Computed values

We ran r²SCAN+rVV10 on a ferroelectric Pca2_1 Hf0.5Zr0.5O2(111) film sandwiched between Ru(0001) electrodes under short-circuit conditions (6 cation planes thick, ordered alloy, hcp Ru strained to fit the film, abrupt single-domain model, polarization counted from cubic fluorite, with Y in place of all the outermost cations and 1/2 O removed for each outermost cation at its top interface, polarized away from the top interface, planes counted from the interface that the polarization points away from) (remark: not checked against measurements) and found that its out-of-plane polar offset Δz(cation–anion) at cation plane 2 is 0.14 Å, its out-of-plane polar offset Δz(cation–anion) at cation plane 3 is 0.15 Å, its out-of-plane polar offset Δz(cation–anion) at cation plane 4 is 0.15 Å, its out-of-plane polar offset Δz(cation–anion) at cation plane 5 is 0.15 Å and its out-of-plane polar offset Δz(cation–anion) at cation plane 6 is 0.20 Å.
We ran HSE06 on r²SCAN geometries on In2O3 (cubic, Ia-3) with a substitutional Sc content of 9.5×10²⁰/cm³ (3.12% of In lattice sites) (r2SCAN cell dimensions of the dopant-free crystal, periodic neutral dopants on 6-coordinate sites with O ligands, local point group 2, spin-orbit effects excluded) (remark: not checked against measurements; another form is close in energy, and other methods may prefer it) and found that its shift of the valence band maximum on doping, referenced to the host atomic cores is -0.001 eV, its unfolded spectral weight of the valence band maximum is 96 %, its percentage contribution of scandium to the valence band maximum (VBM) is 0.1 %, its doping-induced conduction band edge shift (aligned at the host cores) is 0.091 eV, its spectral weight retained by the conduction band edge is 98 % and its Sc contribution to the conduction band minimum is 0.6 %.
We ran r²SCAN + Boltzmann transport with a constant relaxation time on Heusler LuPd2In (relaxed using the r2SCAN functional) (remark: this method missed its lab check on Hall coefficients for a constant mean free path; the mean Hall coefficient's sign depends on the scattering that is assumed) and found that its ordinary Hall coefficient R_0 in the weak-field limit at 295 K (negative for electron-like carriers) is 0.032 ×10⁻¹⁰ m³/C.
We ran HSE06-D3(BJ)//r²SCAN+rVV10 on the ligand transfer O* + MoF6 → O-MoF5* + F*, which hands F to a top Ga atom (originally bonded to 3 O) on pristine β-Ga2O3(010) (A = 1.37 nm² per surface cell) (remark: not checked against measurements; the surface is metastable, as it has a lower form) and found that its ΔE_rxn (separated reactants → product) is -2.47 eV.
We ran HSE06-D3(BJ) on r²SCAN+rVV10 geometries on a single carbon atom on a suspended single-layer 1H-WS2 membrane with one sulfur atom missing from its upper side (remark: r2SCAN+rVV10 missed the one such barrier measured; bonds of the sheet break open; only between two bound sites, not for getting free; partly strain, at r2SCAN+rVV10's lattice constant) and found that its barrier to pass through the sheet from where it lands (from above) is 5.29 eV and its barrier to pass through the sheet from where it lands (from below) is 0.95 eV.
When an isolated Cu adatom on Co(0001) with 25% Al in the top layer is calculated with RPBE (remark: the added element's arrangement is assumed), the adatom–Co bond length (shortest) at the lowest-barrier diffusion transition state is 2.31 Å, the adatom z coordinate at the saddle point of the easiest hop, with the clean surface's topmost atom at z = 0 is 1.75 Å, the Bader partial charge at the lowest-barrier hop's transition state is -0.19 e and the adatom local spin magnetic moment, magnitude, by Hirshfeld analysis at the saddle of the minimum-barrier hop is 0.01 μ_B.
We ran HSE06-D3//r²SCAN+rVV10 on F2 on amorphous Si3N4 (4.3 NH2 and 4.3 NH per nm²) (coverage 0.86 per nm², reacted: split into 2 × F (on Si), 1 F-F bond opened) (remark: not checked against measurements; one small patch, and a learned potential made the glass; the surface is metastable, as it has a lower form) and found that its reaction energy for chemisorption from the gas, with reaction at the surface (negative = exothermic) is -5.50 eV.
When H hopping between interstitial positions in TiN (titanium nitride) (path: the lowest for long-range travel) is calculated with RPBE (remark: a rival form or path lies close; not checked against measurements), the ΔP_min, lowest principal value of the transition-state elastic dipole tensor less the orientational average of the ground-state one (P > 0 for expansion) is -0.4 eV, the ΔP_2 (ΔP_1 ≤ ΔP_2 ≤ ΔP_3), principal values of the saddle-point elastic dipole minus the orientation-averaged ground-state dipole, positive = expansive is 0.5 eV and the largest principal value of the saddle-point elastic dipole tensor relative to the orientationally averaged ground-state dipole tensor (positive for lattice expansion) is 0.5 eV.
We ran r²SCAN+rVV10 on one Pb atom on a free-standing graphene monolayer with a divacancy and 4 substitutional N at its rim (remark: this method missed its lab check) and found that its adsorption energy at the most stable site, relative to the isolated atom (positive = bound) is 4.70 eV, its saddle-point energy for passing through, measured from the free-atom limit is 0.29 eV, its most favorable site energy measured from bulk lead is -1.60 eV, its saddle-point energy for Pb permeation through the sheet, relative to bulk Pb is 3.39 eV, its relative energy of the deepest site (zero: adatom on pristine sheet) is -4.23 eV and its energy at the through-sheet saddle point with respect to an adatom on the defect-free sheet is 0.76 eV.
When Mg at the Ni position (Mg_Ni) in Ni-Al compound NiAl (space group Pm-3m, #221) is calculated with PBEsol on r²SCAN geometries (remark: not checked against measurements), the heat of solution of magnesium (references: bulk Mg and bulk Ni) is 2.16 eV.
When the gas-phase dissociation GeH2(SMe2) → GeH(SMe2) + H is calculated with r²SCAN-D4//ωB97X-D3(BJ) (remark: not checked against measurements), the energy required to break the bond at T = 0 K is 2.88 eV.
We ran r²SCAN+rVV10 on a 4-atom Sn cluster on α-cristobalite SiO2(101) with 4.9 single silanols per nm² (lowest form found, unreacted with the surface) (remark: this method missed its lab check) and found that its binding energy per atom relative to isolated adatoms (positive = bound) is 1.72 eV, its per-atom atomisation energy of the adsorbed cluster into gas-phase atoms, leaving the clean slab is 2.49 eV and its energy to split into supported clusters of 2 and 2 atoms is 3.59 eV.
We ran r²SCAN+rVV10 on antipolar orthorhombic (Pbca) Hf0.5Zr0.5O2 (clamped to the polar phase's (001) plane at -2% biaxial strain, in its own lowest orientation, one quasi-random Hf16Zr16O64 cell) (remark: not checked against measurements) and found that its shortest lattice parameter of the pseudocubic cell is 4.939 Å, its length of the middle pseudocubic axis is 5.145 Å and its longest pseudocubic axis is 5.244 Å.
We ran ωB97M-V/SMD//B3LYP-D4 on Si–O bond scission in Si(CH3)2(OH)–OSi(OH)3 (low-k SiCOH cluster model) by HF together with H3O⁺ in water (extra explicit H2O: 3, etchant: 1 mol/L, preassociated, pathway: direct, no adduct) (remark: this method missed its lab check; a lower path may exist) and found that its in vacuo electronic energy contribution to the free energy of activation at 25 °C is -15.1 kJ/mol, its solvation contribution to the Gibbs free energy of activation (implicit solvent, 25 °C) is 26.3 kJ/mol, its zero-point vibrational energy (ZPVE) contribution to the Gibbs energy of activation at 25 °C is 9.3 kJ/mol, its thermal enthalpy contribution to ΔG‡ at 25 °C is -2.0 kJ/mol and its −TΔS‡ at 25 °C is 58.7 kJ/mol.
We ran RPBE on rescaled rev-vdW-DF2 geometries on one silver atom incorporated on the silicon sublattice of NiSi at 4.9 Å below the Ni/Si-terminated (111) face (unit cell with b < a < c) (remark: the same calculation in rev-vdW-DF2 missed its lab check on pure metals) and found that its substitution energy of Ag for Si relative to bulk Ag and bulk Si is 1.82 eV.
When tetragonal (P42/nmc) ZrO2 with Gd on 3.12% of the cation sites and Ta on 3.12% of the cation sites (stress-free, one quasi-random Zr30GdTaO64 cell) is calculated with DFT-LDA (remark: not checked against measurements), the ε_∞ (mean) is 5.59.